boundary diffusion of S along the commensurate (coincidence) Cu(111)/3C-SiC(111) interface, Si termination, 13:9 surface unit cells, twist angle 13.9°, in-plane strain in SiC of -1.4% and -1.4% / RPBE (remark: the same calculation in r2SCAN missed its lab check; an idealized interface; may depend on the cell's width) / activation energy for migration of the S interstitial or interstitialcy along [1̄01]: 1.15 eV / activation energy for migration of the S interstitial or interstitialcy along [12̄1]: 1.15 eV